Calculations on the reaction SiCl2N(C(CH3)(NCH(CH3)2))(CH(CH3)2)* → SiClN(C(CH3)(NCH(CH3)2))(CH(CH3)2)* + Cl* on Ni-terminated δ-Ni2Si(100) (axes b < a < c) with rev-vdW-DF2 (remark: the barrier may be too low, as DFT didn't follow the whole path) yield a r(Si···Cl) of the scissile bond in the transition structure of 3.03 angstrom, a rigid-slab imaginary frequency at the first-order saddle point, given as a positive number of 62 cm^-1, a net Bader charge of the adsorbate at the transition state of -0.19 e and a zero-point vibrational energy correction to the forward reaction barrier of -0.03 eV.
With rev-vdW-DF2, we obtain for the elementary step SiCl₄* → SiCl₃* + Cl* on the Ru/Si-terminated (110) surface of RuSi in the CsCl structure type (remark: DFT didn't follow the whole path) a r(Si···Cl) of the scissile bond in the transition structure of 2.15 angstrom, a rigid-slab imaginary frequency at the first-order saddle point, given as a positive number of 136 cm^-1, a net Bader charge of the adsorbate at the transition state of -0.20 e and a zero-point vibrational energy correction to the forward reaction barrier of -0.03 eV.